DFT results

[r²SCAN ΔSCF on r²SCAN+rVV10 geometries] hydroxylated cubic bixbyite In2O3(111) (3.4 bridging OH/nm²), In atom (in C2H6In; bonded to 2 C, and to 2 O of the surface) of the adsorbed product of the step O-H* + InMe3 → O-InMe2* + CH4, adsorbed at an areal density of 0.56/nm² (remark: its lab check passed, but had no case like this; the product may have lower forms): In 3d5/2 BE shift from the substrate signal = 0.51 eV, In 3d5/2 CLS in the initial-state approximation, relative to the substrate peak = 0.24 eV, final-state contribution to the In 3d5/2 core-level shift relative to the substrate peak = 0.27 eV
[PBEsol ΔSCF on r²SCAN+rVV10 geometries] clean TiN(100), In atom (in CH3In; bonded to C, and to 2 Ti of the surface) of the adsorbed product of the step InMe2* → InMe* + Me* (earlier: InMe3 dissociates at its bond to Me), adsorbed at an areal density of 0.86/nm² (remark: not checked against measurements; the program warned about the relaxation's electronic state; the product may have lower forms): work-function-corrected In 3d5/2 core-level shift relative to In bonded to 3 C in gaseous InMe3 (adsorbate-free surface Φ added) = -3.12 eV